First-principles data

Calculations on an O atom (bonded to 1 In, 1 Ga and 1 Zn; to 2 In, 1 Ga and 1 Zn without the defect; 3.60 Å from the defect) at an O vacancy holding two H (charge +2; as one H on metal and a hydroxyl; the missing O was bonded to 2 In, 1 Ga and 1 Zn; nearest metals Ga at 1.9 Å, Zn at 2.1 Å, In at 2.3 Å, In at 2.5 Å and Zn at 3.3 Å) in amorphous phase of InGaZnO₄ (3 K/ps quench) with r2SCAN (remark: such values missed their lab check; a learned potential made the glass) yield a ¹⁷O QCC (C_Q) of 4.23 MHz and a quadrupolar asymmetry of 0.35.
Calculations on an O atom (neighbours Ga at 1.86 Å (which has 4 O), In at 2.13 Å (5 O), In at 2.23 Å (5 O), In at 2.31 Å (6 O); 2.62 Å from the defect) at an O vacancy (charge +2; the missing O was bonded to 1 In and 2 Ga; nearest metals Ga at 2.0 Å, In at 2.4 Å, Ga at 2.6 Å, Zn at 2.6 Å and In at 3.2 Å) in amorphous mixed oxide of indium, gallium and zinc in the atomic proportions 1:2:1 with r2SCAN (remark: such values missed their lab check; a learned potential made the glass; includes a lasting rearrangement of the glass) yield a ¹⁷O QCC (C_Q) of 2.01 MHz and a quadrupolar asymmetry of 0.80.
Calculations on an O atom (bonded to 4 Zn; 2.99 Å from the defect) at an O vacancy holding one H (charge +1; as H on metal; the missing O was bonded to 4 Zn; nearest metals Zn at 1.9 Å, Zn at 2.0 Å, Zn at 2.0 Å, Zn at 2.8 Å and Zn at 3.1 Å) in amorphous In-Zn oxide (In:Zn = 1:5) with LAK on r²SCAN geometries (remark: such values missed their lab check; a learned potential made the glass) yield a ¹⁷O QCC (C_Q) of 2.24 MHz.
Calculations on an O atom (bonded to 3 In and 1 Zn; 2.52 Å from the defect) at an O vacancy (charge +2; the missing O was bonded to 3 In and 1 Ga; nearest metals Ga at 2.2 Å, In at 2.3 Å, In at 2.4 Å, In at 2.5 Å and Zn at 3.2 Å) in amorphous mixed oxide of indium, gallium and zinc in the atomic proportions 3:1:2 with LAK on r²SCAN geometries (remark: such values missed their lab check; a learned potential made the glass) yield a ¹⁷O QCC (C_Q) of 1.96 MHz.